Simulation summary

compound, space group, system, theory, remark, hole effective mass mh* harmonically averaged over directions [m₀], experimental value
zinc-blende gallium phosphide, -, -, PBE+D3, -, 0.207, hole mass = 0.6 m_e (single value)
scandium tantalate, Pc, at 6 GPa, TPSS, doubtful, 2.588, -
CdZnSc4O8, F-43m, -, DFT-PBE, doubtful, 0.938, -
Al1 B5 N3 P3, Amm2, -, r2SCAN+D3(BJ), -, 0.242, -